First-principles data

amorphous In-Ga-Zn oxide (In:Ga:Zn = 3:1:1), metal with a share of the trapped electrons at an O vacancy (charge 0) by LAK ΔSCF on r²SCAN geometries (remark: not checked against measurements; a learned potential made the glass; some sites may ionize in a larger cell; some sites aren't minima in HSE06; some sites include a lasting rearrangement of the glass) => core-level In 3d binding-energy shift (relative to its element's mean in the defect-free film, mean over 39 sites where that is In) -0.26 eV, core-level In 3d binding-energy shift (relative to its element's mean in the defect-free film, lowest of 39 sites where that is In) -0.82 eV, core-level In 3d binding-energy shift (relative to its element's mean in the defect-free film, highest of 39 sites where that is In) 0.17 eV, scatter (1σ) of the core-level In 3d binding-energy shift (over 39 sites where that is In) 0.25 eV, core-level In 3d binding-energy shift (relative to its element's mean in the defect-free film, mean over the 6 sites where it's bonded to 3 O) -0.15 eV, core-level In 3d binding-energy shift (relative to its element's mean in the defect-free film, mean over the 24 sites where it's bonded to 4 O) -0.27 eV
non-crystalline In–Ga–Zn oxide with [In]:[Ga]:[Zn] = 1:3:2, In atom (with a share of the trapped electrons; neighbours O at 2.09, 2.10, 2.22 and 2.26 Å; nearest metal Ga at 2.68 Å; 2.65 Å from the defect) at interstitial H (charge -1; as a hydroxyl; nearest metals Ga at 2.4 Å, Zn at 2.4 Å, In at 2.7 Å, Ga at 3.0 Å and Ga at 3.0 Å) by r²SCAN ΔSCF (remark: not checked against measurements; a learned potential made the glass; metals trap two of the electrons, and in HSE06 such forms are almost never as stable as charge +1; without the cell's charged background, about 0.2 eV higher per unit of positive charge) => core-level In 3d binding-energy shift (relative to its element's mean in the defect-free film) -0.54 eV
non-crystalline In–Ga–Zn oxide with [In]:[Ga]:[Zn] = 5:1:6, In atom (neighbours O at 2.10, 2.17, 2.17 and 2.39 Å; H at 1.79 Å; nearest metal Zn at 3.02 Å; 1.79 Å from the defect) at an O vacancy with one H 2.7 Å away (charge -1; as H on metal; the missing O was bonded to 2 In and 2 Zn; the metals nearest to the vacant site are In at 1.7 Å, Zn at 1.9 Å, In at 2.0 Å, Zn at 2.7 Å and Ga at 3.6 Å) by HSE06 ΔSCF on r²SCAN geometries (remark: not checked against measurements; a learned potential made the glass; it may ionize in a larger cell; metals trap two of the electrons, and in HSE06 such forms are almost never as stable as charge +1; without the cell's charged background, about 0.2 eV higher per unit of positive charge) => core-level In 3d binding-energy shift (relative to its element's mean in the defect-free film) -0.19 eV
amorphous oxide of In and Ga in the atomic ratio 3:1, In atom (neighbours O at 2.08, 2.09, 2.13, 2.21, 2.21 and 2.64 Å; nearest metal Ga at 3.25 Å; 2.59 Å from the defect) at interstitial H (charge +1; as a hydroxyl; nearest metals Ga at 2.2 Å, In at 2.6 Å, In at 2.6 Å, In at 2.7 Å and In at 2.7 Å) by r²SCAN ΔSCF (remark: not checked against measurements; a learned potential made the glass; without the cell's charged background, about 0.2 eV higher per unit of positive charge) => core-level In 3d binding-energy shift (relative to its element's mean in the defect-free film) 0.34 eV